Simulation summary

At the MACE-MPA-0 (machine-learned potential) level, CuIr in P4/mmm shows a K_0 of 217 GPa.